First-principles data

We ran ωB97M-V/SMD//B3LYP-D4 on the aqueous oxidation of the Si-Si bond of SiH2(SiH3)-SiH3 (a cluster model of silicon) by HO2⁻ (4 further explicit waters, etchant at 1 mol/L, multistep oxidation) (remark: this method missed its lab check; the change with temperature is unreliable) and found that its ΔG‡(80 °C, largest rise from reactants or any earlier minimum) is 59.9 kJ/mol and its log10 of the pseudo-first-order Eyring rate constant per bond in s⁻¹ at 80 °C and 1 mol/L etchant is 4.0. When O-site F adjacent to O-site N in cubic scandium(III) oxide (ground-state structure at each charge state q) is calculated with DD-r2SCAN (remark: not checked against measurements), the Ω_rel at q = 0 is 3.3 Å3, the minimum dE_f/dε over defect orientations for biaxial tensile strain in the (001) plane, charge state 0 is -47 meV/%, the biaxial strain coefficient of the defect formation energy ((001) plane, tensile positive), highest value over all orientations, charge state 0 is -40 meV/%, the rate of change of the formation energy with uniaxial-stress tensile strain along [110], q = 0, lowest value over orientations is -33 meV/% and the dE_f/dε for uniaxial stress ∥ [110] (ε > 0 in tension, q = 0, max. over orientations) is -3 meV/%. When La on Hf's site next to interstitial Cu in monoclinic HfO2 [P21/c] (charge +1, spin 1/2, about C1 symmetry, nucleus: Cu with 4 O at 1.91 to 1.92 Å and 2 Hf at 2.56 Å, part of the defect and with the most spin) is calculated with DFT-HSE06 (remark: transition-metal guests' couplings missed their lab check; the orbital term is left out, and may be large), the ⁶³Cu anisotropic hyperfine constant b (A∥ = a + 2b) is -255 MHz. When the reactant complex of the gas-phase abstraction Al(CH3CH(CH3)O)(CH3)2 + NH2 → Al(CH3CH(CH3)O)(CH2)(CH3) + NH3 (spin doublet) is calculated with ωB97M-V//ωB97X-D3(BJ) (remark: not checked against measurements), the ΔH(298 K) relative to separated reactants is -119.4 kJ/mol. We ran optB88-vdW on rev-vdW-DF2 geometries on an ordered monolayer of the thiol C6H5F9S (R-SH → RS* + ½ H2, R = 1H,1H,2H,2H-perfluorohexyl) on bare Rh(111) (remark: this kind of calculation missed its lab check) and found that its SAM packing density with the lowest energy per adsorbate (2.3 vs 2.68 vs 3.22) is 3.22 molecules/nm². We ran rev-vdW-DF2 on the band of the C-N stretch of NH bonded to C and two Mo (mixed with the bend of CH bonded to two C and two Mo; one mode per cell) at the reacting site after the step aniline → NHPh* + H* (aniline dissociates at a bond to H) on clean Mo(110) (cell area 1.1 nm²) (remark: the product may have lower forms) and found that its mean length of the bonds involved in the stretch is 1.412 Å. We ran DD-r2SCAN on Al-site vanadium in rhombohedral lanthanum aluminum oxide [No. 167] (spin state with total moment 1 μB for defect charge +1 and 2 μB for defect charge 0) (remark: such values missed their lab check) and found that its E(q = +1, Req of q = 0) − E(q = +1, Req of q = +1) is 1.06 eV, its Huang–Rhys factor in charge state +1, starting from the geometry of charge state 0 is 21, its effective phonon energy at charge +1, +1/0 configuration coordinate is 43 meV, its E(q = 0, Req of q = +1) − E(q = 0, Req of q = 0) is 1.08 eV, its Huang–Rhys factor in charge state 0, starting from the geometry of charge state +1 is 22 and its effective phonon energy at charge 0, +1/0 configuration coordinate is 42 meV. We ran r2SCAN on HSE06 geometries on Al on Hf's site next to La on Zr's site in HfZrO4 [Pc] (polar orthorhombic phase, Hf and Zr in alternate (001) planes, charge -1, spin 1/2, about C1 symmetry, nucleus: Zr with 7 O at 2.06 to 2.28 Å, 2.14 Å from the atom with the most spin) (remark: this charge is never the stable one) and found that its ⁹¹Zr quadrupole coupling constant CQ is 30.0 MHz and its site spin magnetisation (Voronoi-cell integration) is -0.017 electrons. We ran r2SCAN+rVV10 on the band of the Si-O stretch of O bonded to Hf and Si (mixed with the Hf-O stretch of O bonded to Hf and Si; one mode per cell) at the reacting site before the step Hf-O-H* + InMe3 → Hf-O-InMe2* + CH4 (earlier: HfCl4 binds at O-H and loses Cl as HCl, then H2O replaces the grafted group's Cl with OH, releasing HCl (three times)) on α-cristobalite SiO2(101) slab bearing 4.9 single silanols (≡Si-OH) per square nanometer of surface (cell area 1.6 nm²) (remark: not checked against measurements) and found that its IR intensity per cell with the field normal to the surface is 380 km/mol. When Cr on Ti's site in tetragonal SrTiO3 [I4/mcm] (charge -1, spin 3/2, about C1 symmetry, nucleus: Ti with 6 O at 1.86 to 2.05 Å, 3.84 Å from the atom with the most spin, mean of 3 alike) is calculated with DFT-HSE06 (remark: hardly checked against measurements for such a metal; some of the distortion may be the host's own; its structure isn't quite that of the measured centre), the ⁴⁷Ti isotropic hyperfine coupling constant is 0.92 MHz and the ⁴⁷Ti anisotropic hyperfine coupling b (A∥ = a + 2b) is -0.02 MHz. When S on N's site next to Sc on Al's site in wurtzite AlN [P63mc] (charge 0, spin 1/2, about Cs symmetry, nucleus: N with 3 Al at 1.83 to 1.85 Å and 1 Sc at 2.14 Å, 2.14 Å from the atom with the most spin) is calculated with PBEsol on HSE06 geometries, the isotropic ¹⁴N hfcc is 0.08 MHz, the nitrogen-14 anisotropic hyperfine parameter (A∥ − a)/2 is 1.14 MHz, the ¹⁴N nuclear quadrupole coupling constant is -0.70 MHz and the site spin magnetisation (Voronoi-cell integration) is 0.032 electrons. When the Ta_Nb + O_i defect complex in cubic columbium (Nb) [No. 229] (3.69 Å pair in a 108-site cell, 2 host atoms common to both first shells, O–Nb coordination number 6) is calculated with DFT-r2SCAN, the nearest O–Nb separation is 2.05 Å. We ran RPBE//r2SCAN+rVV10 on the etch step (*Si)2(*SiH)SiH + HCl(g) → (*Si)2SiHCl + *SiH2 (HCl breaking the Si-Si dimer bond; biaxially strained by +2%) on H/Si(100)-(2×1) with H-Si-Si-H dimers (1.23 nm² surface cell) (remark: not checked against measurements) and found that its adsorption energy ΔE_ads of the unreacted species (more negative = more strongly bound) is 0.15 eV. When Ga-site Ir in gallium mononitride (GaN) (charge +1, spin 1/2, about Cs symmetry, nucleus: Ga with 4 N at 1.94 to 1.98 Å, 3.26 Å from the atom with the most spin, mean of 2 alike) is calculated with DD-PBE0 on HSE06 geometries (remark: the isotropic part lacks core polarization), the ⁶⁹Ga isotropic hyperfine coupling is 37.5 MHz and the Ga-69 dipolar hyperfine constant A_dip (A∥ = A_iso + 2A_dip) is 2.77 MHz. We ran HSE06 on r2SCAN geometries on an O atom (bonded to 4 Zn; 3.38 Å from the defect) at interstitial H (charge -1; as a hydroxyl; nearest metals Zn at 2.4 Å, Zn at 2.6 Å, Zn at 2.6 Å, Zn at 2.6 Å and Zn at 2.7 Å) in amorphous gallium-zinc oxide (1:2 Ga:Zn) (remark: such values missed their lab check; a learned potential made the glass; metals trap two of the electrons, and in HSE06 such forms are almost never as stable as charge +1; includes a lasting rearrangement of the glass) and found that its ¹⁷O NMR quadrupolar coupling parameter C_Q is 1.12 MHz. When nickel substituting for cobalt at the Σ5 (310)[001] symmetric tilt grain boundary in fluorite CoSi2 (replacing Co at the most compressed boundary site, coverage of one solute atom per 0.89 nm²) is calculated with DFT-r2SCAN (remark: not checked against measurements), the energy change on moving the solute from a substitutional site in bulk CoSi2 to the segregation site is 0.19 eV.